Crystal	Symmetry	Theory	Calculated lowest direct band-gap energy E_dir [eV]	experimental value
alpha-quartz GeO₂	-	r²SCAN	3.938	band gap 6.6 eV (hexagonal, quartz type)
La₂YCu₃O₆	C2/m	PBE+U	2.925	-